{"compound": "grattarolaite (Fe3PO7)", "space_group": "R3m", "method": "DFT-PBEsol", "remark": "not the ground state", "net spin moment [μ_B/atom]": 1.4}